Computed values

r2SCAN meta-GGA gives BP (F-43m) with Te replacing 1.56% of the P atoms (6.7×10²⁰ cm⁻³) (periodic doping, neutral charge state, lattice vectors held at pristine r2SCAN values, -43m symmetry at the dopant) (remark: not checked against measurements) a mean Te nearest-neighbour bond length of 2.173 Å, a displacement Δr of Te relative to the host lattice site of 0.00 Å and a mean NN distance dNN of the replaced atom (undoped host) of 1.964 Å.